Compound	Space group	System	Method	Remark	Electron affinity [eV]	experimental value
ordered Hf₀.₅Zr₀.₅S₂	C2/m	nanosheet, layer number N = 1	PBE+rVV10L	-	5.3	-
wurtzite AlSb(11-20) surface	P6₃mc	film thickness 6.5 Å	LAK	-	4.3	AlSb (zincblende, F-43m): electron affinity 3.65 eV
ordered In₀.₅Al₀.₅P₀.₅Sb₀.₅(11-20) surface	R3m	film thickness 6.4 Å	HSE06@PBE	-	4.4	-
CdSnTe₂(11-20) surface	R-3m	film thickness 4.4 Å	LDA	-	4.4	-
ordered In₀.₈Ga₀.₂Sb(1 0 0) surface	Imm2	film thickness 6.8 Å	r2SCAN	-	4.5	-
Si₃CGe₂(1 0 0) surface	I-4m2	H-passivated thin film, t = 5.5 Å	PBEsol	-	3.7	-
SnSb2Te4	R-3m	sheet, 1 layer	rev-vdW-DF2	-	4.4	-
ScN	-	thin (110)-oriented layer, roughly 10 angstroms thick	LDA	-	3.4	-
MgSiN₂(11-20) surface	P3m1	film thickness 9.3 Å	LAK	-	2.8	-
K₂TiF₆(10-10) surface	P-3m1	film thickness 20.2 Å	PBE	-	2.6	-
Al₄SiO₈(0 0 1) surface	C2/m	film thickness 7.4 Å	PBE	-	4.2	-
CdSn₃O₄	Amm2	nanosheet, 2 ML	r2SCAN	doubtful	4.5	-